We ran DFT (r2SCAN) on monoclinic Zn₂Si₂AsP₃ (C2) and found that its polaron effective mass mp* (holes) is 0.38 mₑ.
When Cu on Mg's site in Cu2MgO4 (I41/a) (in equilibrium with the phases into which the crystal would decompose) is calculated with r²SCAN with HSE06 band edges, the energy of formation for net charge 0 with the electron chemical potential at the VBM is 0.67 eV.